- orthorhombic SrAg₂SiS₄ in I222, orthorhombic: r2SCAN meta-GGA binding energy of a hydrogen-like acceptor 52.4 meV, orbital radius of a hydrogen-like acceptor 11.5 Å, binding energy of a hydrogen-like donor 33.4 meV, orbital radius of a hydrogen-like donor 17.8 Å, static permittivity that screens a point charge 12.2
- Gd2Ni3Si in P63/mmc, (11-22) surface: r2SCAN meta-GGA surface energy 1.46 J/m²
- monoclinic CaPbCl₄ (100) surface in C2/m, monoclinic: r²SCAN+rVV10 semilocal electron affinity 3.55 eV, semilocal ionisation energy 7.54 eV
- tetragonal CdZnSi₂Sb₄ in I-4, tetragonal: derived from HSE06, and from the study of doping limits (r²SCAN, against HSE06's band edges) span between the two doping limits 0.53 eV
- tetragonal Ba₂Ag₅Sn₃ (102) surface in P4mm, tetragonal: r²SCAN+rVV10 surface energy 0.84 J/m²
- Pd13Te2 in P-1, (010) surface: RPBE adsorption energy of H by RPBE -0.45 eV, adsorption energy of OOH by RPBE 3.87 eV, adsorption energy of H less that of OOH by RPBE -4.32 eV
- perovskite YTiO3 in Pnma, (100) surface: r2SCAN meta-GGA ionization potential 3.23 eV
- tetragonal BaSr₂₃Ca₈O₃₂ in P4/mmm, tetragonal: r²SCAN0 formation energy -2.97 eV per atom
- ZrSnF6 in P2/c: r²SCAN+rVV10 bulk modulus 50 GPa
- W15FeB16 in C2: r2SCAN meta-GGA shear modulus 204 GPa, Young's modulus 512 GPa
- calcite-type AlBO3 in R-3c, neutral O vacancy: r2SCAN meta-GGA change of the net moment by a vacancy 0.00 μB
- cubic SrPd₃B in Pm-3m, cubic: r2SCAN meta-GGA formation energy -0.46 eV per atom
- wurtzite zinc telluride: r2SCAN meta-GGA net magnetic moment 0.00 μB per atom
- orthorhombic Ra₂TmInSe₅ in Cmc2₁, orthorhombic: r²SCAN+rVV10 formation energy -1.87 eV per atom
- CdIBr in R3m, (01-18) surface: r²SCAN+rVV10 surface energy 0.23 J/m²
- cubic Cd₃BeSe₄ in P-43m, cubic: HSE06+D3 theoretical band gap 2.22 eV
- cubic AuZnAl in F-43m, cubic: r2SCAN meta-GGA net magnetic moment 0.00 μB per atom
- hexagonal ScFe₆Ge₆ in P6/mmm, hexagonal, neutral iron monovacancy, Fe-rich: r2SCAN meta-GGA formation energy 1.00 eV
- Hg8Zn3MnTe12 in P1, (110) surface: r²SCAN+rVV10 surface energy 0.40 J/m²
- monoclinic zinc pyroarsenate in C2/m, monoclinic: r²SCAN+rVV10 shear modulus 37 GPa, Young's modulus 101 GPa
- FeTa2S6 in P-31m: r2SCAN meta-GGA bulk modulus 29 GPa
- hexagonal YRh₃ (11-24) surface in P6₃/mmc, hexagonal: r²SCAN+rVV10 surface energy 2.27 J/m²
- tetragonal FeCuSn in P4/nmm, tetragonal: r2SCAN meta-GGA volume 15.6 Å³ per atom
- wolframite-type gallium orthotantalate, silver interstitial defect: r²SCAN, against HSE06's band edges defect's donor level, below the conduction-band bottom 0.86 eV, defect's deepest level, from the nearer band edge 2.28 eV
- monoclinic Cu₂SiSe₃ in Cc, monoclinic: HSEsol net magnetic moment 0.00 μB per atom
- triclinic FePd₁₅Se₃₂ in P-1, triclinic: r2SCAN meta-GGA density 6.92 g/cm³, energy above competing phases 21 meV/atom, cohesive energy 3.37 eV/atom
- orthorhombic SrBiO₂Cl in Cmcm, orthorhombic: r2SCAN meta-GGA shear modulus 18 GPa, Young's modulus 48 GPa
- monoclinic Sr₂ZnO₃ in C2/c, monoclinic: HSE06 hybrid DFT theoretical band gap 4.16 eV
- monoclinic InGa₂AlO₆ in Cm, monoclinic: HSE06 hybrid DFT theoretical band gap 4.08 eV
- cubic Ti₄CN₃ (100) surface in Pm-3m, cubic: r2SCAN meta-GGA surface energy 1.52 J/m²
- monoclinic Cs₃LaF₆ in P2₁/c, monoclinic: r2SCAN meta-GGA net magnetic moment 0.00 μB per atom
- shandite Co₃InSnS₂ (01-15) surface, no spin: r²SCAN+rVV10 surface energy 1.34 J/m²